First-principles data

m-HfO₂, Si on the Hf site next to a vacancy on the O sublattice (Si_Hf–V_O), on the O site with 3 Hf neighbours at a mean 2.08 Å, net spin 0 μB at charge +2 and 1 μB at charge +1 / DD-r2SCAN (remark: one charge is never the lowest (negative U); such values missed their lab check) / relaxation energy in charge state +2, from the equilibrium geometry of charge state +1 1.50 eV / Huang–Rhys factor in charge state +2, starting from the geometry of charge state +1 61 / ħω_eff, charge state q = +2, along the +2/+1 configuration coordinate 21 meV / relaxation energy in charge state +1, from the equilibrium geometry of charge state +2 1.36 eV / Huang–Rhys factor in charge state +1, starting from the geometry of charge state +2 54 / ħω_eff, charge state q = +1, along the +2/+1 configuration coordinate 21 meV
quartz-type GeO₂, B on the Ge site (B_Ge), charge -1, C2 symmetry, local vibrational mode: the 3rd highest of 4, in a phonon gap / PBEsol at r2SCAN's lattice (remark: its lab check passed, but had no case like this) / ω_harm 754 cm^-1
isolated In adatom at the A-type step (square microfacet) of Ru(0001) / transition-state theory on PBEsol (remark: the same calculation in r2SCAN+rVV10 missed its lab check on barriers) / single-path hop rate of a step-attached adatom along the step foot at 25 °C 410000 s⁻¹ / single-path hop rate of a step-attached adatom along the step foot at 100 °C 9.4e+06 s⁻¹ / single-path hop rate of a step-attached adatom along the step foot at 250 °C 3.4e+08 s⁻¹ / single-path hop rate of a step-attached adatom along the step foot at 400 °C 2.5e+09 s⁻¹
interstitial H near the interface of orthorhombic HfO2(100) on amorphous SiO2, 1.5 Å into the amorphous SiO2 from interface 2, bonded to 1 O at charge +1, bonded to 1 Hf + 1 Si at charge -1 / HISS (remark: one site in one model; one charge is only metastable; the H stays a proton, with its electrons on the stack's own atoms; the same calculation in HSE06 missed its lab check) / trap level Et(+1/0) referenced to EV of orthorhombic HfO₂ 6.97 eV
interstitially dissolved N in the subsurface region of CoSi(100) terminated by Co and Si, 1.3 N atoms/nm², most stable site 2.15 to 4.3 Å deep / r2SCAN+rVV10 on rescaled rev-vdW-DF2 geometries (remark: the same calculation in rev-vdW-DF2 missed its lab check on pure metals; the slab may have a lower magnetic state) / energy relative to adsorbed N 2.55 eV
hydroxylated hexagonal La₂O₃(0001) with a surface OH concentration of 10.0 × 10¹⁴ cm⁻², surface O atom (bonded to 3 La, and to Al of the adsorbate; 0.8 Å below the adsorbate-free surface's top heavy atom) beside the adsorbed product of the step O-AlMe2* + H2O → O-AlMe(OH)* + CH4 (earlier: AlMe3 monomer binds at O-H and loses Me as CH4), coverage 0.83 per nm² / r2SCAN ΔSCF on r2SCAN+rVV10 geometries (remark: its lab check passed, but had no case like this; one of several forms of this termination; the surface is metastable, as it has a lower form; the substrate's O line converged slowly; the product may have lower forms; a little less sure, as it converged slowly) / ΔEB(O 1s) relative to the substrate line 0.78 eV / final-state (screening) contribution to the O 1s binding energy shift from the substrate line 0.65 eV
4H-SiC in P63mc, Sc on Si's site, 4H polytype, charge 0, spin 1/2, on the quasi-cubic site of Si, about Cs symmetry, nucleus: Si with 4 C at 1.87 to 1.88 Å, 1.87 Å from the atom with the most spin, mean of 3 alike / DD-PBE0 on HSE06 geometries (remark: the isotropic part lacks core polarization) / Si-29 contact hyperfine constant 22.9 MHz / A_dip(²⁹Si) (A∥ = A_iso + 2A_dip) -0.76 MHz
single Hf adatom on bare CoSi2(111), ending in a Si-Co-Si trilayer / transition-state theory on rev-vdW-DF2 with r2SCAN+rVV10's prefactor (remark: the same calculation in r2SCAN+rVV10 missed its lab check on barriers) / rate constant k_hop(25 °C) per path, easiest direction 2.2e-13 s⁻¹ / rate constant k_hop(100 °C) per path, easiest direction 2.5e-08 s⁻¹ / rate constant k_hop(250 °C) per path, easiest direction 0.015 s⁻¹ / rate constant k_hop(400 °C) per path, easiest direction 25 s⁻¹